| crystal | space group | case | functional | remark | result |
|---|---|---|---|---|---|
| Ti3Pd3SiGe2 | P-62m | - | RPA@r²SCAN | - | formation enthalpy -0.75 eV per atom |
| Zr2Br3Cl3 | P-62m | neutral Zr-on-Br antisite, 24-atom cell, from the pure elements | HSE06+D3(BJ) | doubtful: it includes the strain energy of another functional's geometry | ΔEf 5.94 eV |
| Co4PdAl5 | P4/mmm | (101) slab, 11.0 Å film | GGA-PBEsol | - | net magnetization 0.16 μ_B/atom |
| Ti3FeN | Cmcm | S_N, 1 in 6 | GGA-PBEsol | - | substitution energy 1.78 eV |
| La4HfAs5 | I4 | (100) slab, 18.8 Å film | r²SCAN | - | vacuum work function 3.14 eV |
| SrCa5Se6 | C2/m | (010) slab, 18.9 Å film | HSE | - | calculated E_gap 2.63 eV |
| NaLiPo | P4/nmm | Sb_Po, 1 in 8 | r²SCAN | - | lattice parameter a 4.584 angstrom; unit-cell edge length c 7.657 angstrom; average nearest-neighbor distance at the 9-coordinate dopant site 3.092 angstrom; relative change in mean atomic volume -0.956 % |
| Bi2SSeI2 | Pm | two-dimensional crystal, 3 layers | HSE06+D3 | - | calculated minimum direct band gap 2.323 eV; hole effective mass (harmonic mean over directions) 1.076 mₑ |
| Nb15In | Pm-3m | neutral In-on-Nb antisite (site 3 of 4), 32-atom cell | GGA-PBEsol | - | electronic density of states near the Fermi level (within about 0.4 eV) 1.058 states/eV per atom |
| NbMoSi | Pnma | V_Mo×, 24-atom cell | GGA-PBEsol | - | electronic density of states near the Fermi level (within about 0.4 eV) 0.580 states/eV per atom |
| SrMg5Y4 | P4/mmm | Hf_Y (next to 8 Mg and 6 Y), 1 in 16 | optB86b-vdW | doubtful: it includes the strain energy of another functional's geometry | substitution energy 0.96 eV |
| MgSc2Au | P4/mmm | V_Sc×, 32-atom cell | GGA-PBEsol | - | electronic density of states near the Fermi level (within about 0.4 eV) 0.757 states/eV per atom |
| HfTiPd | Pnma | - | r²SCAN | - | atomic volume 18.3 Å3/atom |
| VSe | Cmcm | Fe_V, 1 in 16 | r²SCAN+rVV10 | - | net spin magnetic moment per cell 1 μB; maximum site-projected spin moment 3.373 μB |
| IrSiTe | P2_1/c | (001) slab, 11.6 Å film | GGA-PBEsol | - | vacuum work function 4.67 eV |
| Rh3Pb2S2 | R-3m | Sb substituting for Pb (6-fold site), 1 in 8 | GGA-PBEsol | doubtful: the average over energy may be far from the value at the Fermi level itself, and can even change the other way | electronic density of states near the Fermi level (within about 0.4 eV) 0.522 states/eV per atom |